Computed values

vdW-DF2 gives the trigonal lithium hexafluorozirconate(11-20) surface (thickness t = 7.5 Å) an electron affinity of 3.7 eV. HISS gives a sheet of In2Ga2Se3Te (Pm) (3 layers) (remark: doubtful) an electron affinity of 4.7 eV.